{"formula": "CoIrPt₄Al₈", "sg": "C2/m, #12", "case": "-2.4% biaxial strain in the (010) plane", "xc": "r2SCAN meta-GGA", "distance from Co to its farthest first-shell neighbor [Å]": 2.937, "ε⊥ (normal to the (010) plane) [%]": 1.790}